First-principles data

Crystal & Symmetry & Case & Functional & Remark & Result \\
\hline
Al–O bond cleavage in Al(OH)F(H2O)-OAl(OH)2(H2O) (a cluster model of Al2O3) by F⁻ in aqueous solution & - & pathway with the entering group first bound to the metal, at 1 M etchant with 3 more explicit waters & B3LYP-D4/C-PCM & this method missed its lab check; the metal has fewer neighbors than in many solids, so may react far more easily than its film; the metal may hold too few waters; ωB97M-V's barriers on metals are below measured ones; forms with a further bridge, which can be much lower, were left out & rise in G at 25 °C evaluated between the same two points as the ωB97M-V barrier 28.3 kJ/mol \\
In-Ga-Zn oxide (amorphous, 3:1:1 metal atomic ratio) & - & O atom (bonded to 3 In and 1 Ga; 2.70 Å from the defect) at an O vacancy holding one H (charge +1; as H on metal; the missing O was bonded to 3 In; nearest metals In at 2.1 Å, In at 2.1 Å, In at 2.1 Å, Ga at 3.5 Å and In at 3.8 Å) & r²SCAN & such values missed their lab check; a learned potential made the glass & oxygen-17 quadrupolar coupling C_Q 2.38 MHz; asymmetry ηQ of the quadrupole coupling tensor 0.59 \\
the reaction MoF5* + Zn* → MoF4* + ZnF* on Mo(110) & - & - & harmonic transition-state theory on r²SCAN+rVV10//rev-vdW-DF2 & the same calculation in rev-vdW-DF2 missed its lab check on barriers; only an estimate, as no saddle converged & log10 of the forward reaction rate per site in s⁻¹ at unit coverages and 200 °C 7.7; log10 of the forward reaction rate per site in s⁻¹ at unit coverages and 300 °C 8.5; log10 of the forward reaction rate per site in s⁻¹ at unit coverages and 400 °C 9.1; log₁₀(k_−1/s⁻¹), reverse step, per site with θ = 1 for each reacting adsorbate, T = 300 °C 6.2 \\
HfO2/SiO2 gate stack on Si(001) & - & O atom (bonded to 2 Si at 1.59 to 1.65 Å with an angle of 136°; 2.7 Å from the defect's centre; 0.6 Å into the amorphous SiO2 from the SiO2/HfO2 interface nearest the channel's upper face) at an O vacancy (charge 0; 2.7 Å into the amorphous SiO2 from the SiO2/HfO2 interface nearest the channel's upper face) in a stack & HSE06 ΔSCF & atoms' shifts narrowly missed their lab check; one small model of the interface & O 1s core-level shift relative to the mean binding energy inside the defect-free amorphous SiO2 on the channel's upper face -0.18 eV \\
bare TiN(100) & - & reaction Ru(EtCp)2 → C14H17Ru* + H* (by C-H scission, on the surface's metal atoms; Ru(EtCp)2 = bis(ethylcyclopentadienyl)ruthenium) at a full inhibitor layer of butanal (bound by butanal → C4H7O* + ½ H2; 5.6 per nm²), less one molecule per cell,, 1.78 nm² cell, gas at 10 Pa & transition-state theory on rev-vdW-DF2//r²SCAN+rVV10 & not checked against measurements; a higher saddle may lie on the way; an unconfirmed saddle; assumes that the H is carried off; with estimated vibrations & log10 of the net turnover frequency in s⁻¹ at 150 °C, neglecting competing reactions -23.8; log10 of the net turnover frequency in s⁻¹ at 250 °C, neglecting competing reactions -19.4; log10 of the net turnover frequency in s⁻¹ at 350 °C, neglecting competing reactions -16.4 \\
Al-doped (11-24)[1-100] symmetric tilt GB in hcp Ru & - & solute replacing Ru at 2.6 Å from the GB plane, coverage of 1 atom per 0.65 nm² & r²SCAN & this method missed its lab check & segregation energy relative to a substitutional site in bulk Ru (negative = favorable segregation) 0.07 eV \\
gaseous AuMe(NH3) & - & name: ammine(methyl)gold & CCSD(T)//ωB97X-D3(BJ) & not checked against measurements & vertical ionization potential 8.62 eV; AIE 8.49 eV \\
MoSi2 & I4/mmm & free-standing 1.17 nm thick (001) film, 9 atomic layers, both faces Si-terminated and cut 1.29 Å above the next Mo layer, with 9.7 H atoms/nm² adsorbed in an ordered layer on the top face, 300 K, current along [110] & RPBE on rescaled r²SCAN geometries & not checked against measurements & ballistic electrical conductance per unit transverse length 5.68 G₀/nm; G_ballistic/A 0.372 ×10¹⁵ S/m²; ballistic conductance per area normalized to the bulk value 3.21; conductivity normalised by its bulk value at the same constant τ 2.06; ballistic conductance normalized to the clean-film value in the same crystallographic direction 1.51 \\
bare Si(100), with buckled dimers (p(2×2)) & - & C atom (bonded to 2 H, C and S) of intact adsorbed BuSH, coverage 0.85 per nm² & r²SCAN ΔSCF on r²SCAN+rVV10 geometries & not checked against measurements & initial-state part of the C 1s shift (relative to C bonded to 2 H, C and S in gaseous BuSH) 1.46 eV \\
an isolated pair of neutral Mg and Cd atoms & - & lowest electronic state found, classical scattering by the repulsive part of the potential, Mg striking Cd at rest, by laboratory energy & scalar-relativistic r²SCAN & not checked against measurements & nuclear stopping cross-section εn at an incident energy of 122 eV 131 eV Å²; nuclear stopping cross-section εn at an incident energy of 365 eV 236 eV Å²; nuclear stopping cross-section εn at an incident energy of 1216 eV 386 eV Å²; nuclear stopping cross-section εn at an incident energy of 3649 eV 552 eV Å² \\
V_O defect in amorphous Ga-Zn oxide, Ga/Zn = 2/1 & - & Δμ = 0 relative to ½O2, EF = CBM, sample 2 with 168 atoms & HISS & a learned potential made the glass; not checked against measurements & minimum formation energy among the sites for charge +2 4.45 eV; minimum formation energy among the sites for charge 0 3.34 eV \\
surface-hydroxylated m-HfO2(-111) (2.3 OH_t and 2.3 OH_br per nm²) & - & Si atom (in Cl3Si; bonded to 3 Cl, and to 2 O of the surface) of the adsorbed product of the step O-H* + SiCl4 → O-SiCl3* + HCl, adsorbed at an areal density of 0.76/nm² & r²SCAN on r²SCAN+rVV10 geometries & the product may have lower forms & ground-state Bader charge of Si 3.00 e; Bader atomic charge q(Si) in the core-hole final state, hole charge counted 2.58 e; extra electrons in the adsorbate's Bader volumes with the core hole relative to the ground state (overestimate of charge transfer) 0.47 \\
In-Ga-Zn oxide (amorphous, 4:2:3 metal atomic ratio) & - & O atom (bonded to 1 In and 2 Ga; 3.58 Å from the defect) at an O vacancy holding two H (charge 0; as two H on metals; the missing O was bonded to 3 In; nearest metals In at 2.0 Å, In at 2.2 Å, In at 2.3 Å, Ga at 3.0 Å and Zn at 3.1 Å) & LAK on r²SCAN geometries & such values missed their lab check; a learned potential made the glass & oxygen-17 quadrupolar coupling C_Q 5.05 MHz \\
Cu(111) slab, initially bare, with O surface coverage of 9.1 atoms per square nanometre & - & removal of one surface atom as CuO(g), cell area 0.66 nm² & RPBE//r²SCAN+rVV10 & not checked against measurements; a rebuilt layer, which a real surface needn't reach; an upper bound & E_removal (easiest site found, any ligands from the surface) 3.60 eV \\
Ir adatom on Rh(2 ML)/Ir(111), pseudomorphic & - & - & r²SCAN+rVV10 & this method missed its lab check on metal adatoms; the program warned about an electronic state; functionals disagree on its spin; the slab's magnetism may be an artefact; the added element's arrangement is assumed & Ead, free-atom reference (negative for exothermic adsorption) -5.440 eV \\
wurtzite GaN alloyed with Mg and Mo at 6.25% and 2.08% of the cation sites, respectively & - & stress-free, Ga44Mg3MoN48 SQS supercell, one configuration, monodomain & HSE & not checked against measurements & C11 345 GPa; C12 130 GPa; C13 96 GPa; C33 361 GPa; C44 94 GPa \\